First-principles data

A Cr substitutional on Nb in CuAu-type IrNb (1/16 substitution) was studied in HSE06 hybrid DFT, where its substitution energy E_sub equals 1.47 eV.
Within HSE06 hybrid DFT, a tetragonal Al2Co3Mn(101) slab (P4/mmm) (slab thickness = 5.4 Å) (remark: doubtful) is found to have a WF of 3.94 eV.
monoclinic Bi6Sn3Ce2La (C2/m) was studied in rMS-RPBEl (remark: doubtful: it includes the strain energy of another functional's geometry), where its enthalpy of formation equals -0.54 eV per atom.
orthorhombic BiSrAs (Cmcm) was studied in MACE-MPA-0 (machine-learned potential), where its wavenumber of the lowest-lying optical phonon at the Brillouin zone centre (negative if imaginary) equals 22.79 cm^-1.
an orthorhombic InCu2Ca(001) slab (Pmma) (slab thickness = 14.3 Å) was studied in HISS, where its density of states within about 0.2 eV of the Fermi energy equals 0.376 states/eV per atom.
Within r2SCAN meta-GGA, a Fe substitutional on Ru in rhombohedral RuPdF6 (R-3) (1/4 substitution) is found to have a cell parameter a of 5.041 angstrom, a c lattice constant of 14.21 angstrom, an average distance from the dopant site to its 6 nearest neighbors of 1.927 angstrom and a relative change in volume per atom of 0.574 %.
Within HSE06 hybrid DFT, an In substitutional on Cd (next to 2 Se and 2 Te) in orthorhombic Cd2MgSeTe2 (Imm2) (1/10 substitution) is found to have a calculated widest gap in the density of states around EF of 1.341 eV and a calculated HOMO-LUMO energy gap ΔEHL of 0.000 eV.
A neutral N self-interstitial in monoclinic Al3GaIn2N6 (Pm) (24-atom supercell) was studied in GGA-PBEsol, where its total spin moment per cell equals 1 Bohr magnetons and its largest single-site spin moment (m_max) equals 0.258 Bohr magnetons.
Within GGA-PBEsol, Ba3SrO8 (Immm) is found to have an effective mass of electrons of 0.60 m_0.
tetragonal V2SiO5 (I4_1/amd) was studied in HSE06 hybrid DFT, where its calculated widest gap in the density of states around EF equals 2.282 eV, its calculated HOMO-LUMO energy gap ΔEHL equals 2.282 eV and its largest single-site spin moment (m_max) equals 1.676 Bohr magnetons.
A neutral missing Ge atom (site 1 of 3) in triclinic NiPtPd4Ge3 (P1) (27-atom cell, μi = μi(pure element)) was studied in optB88-vdW (remark: doubtful: it includes the strain energy of another functional's geometry), where its formation energy E_f equals 1.80 eV.
Within HSE06 hybrid DFT, a (010) film of V4Ni2P3 (about 10 Å thick ({10-10} on the underlying hexagonal axes)) is found to have a calculated band gap of 0.00 eV.